Computed values

Task: estimate the DFT-r2SCAN result for a dilute solid solution of rhenium in anti-NiAs-type NbN.
Answer: E<sub>sol</sub>(Re_Nb) 2.21 eV, enthalpy of solution of Re substituting for Nb at the solubility limit 2.21 eV, volume change per Re atom substituting for Nb -1.5 Å^3 and Re–vacancy binding energy for Re on the Nb site 0.24 eV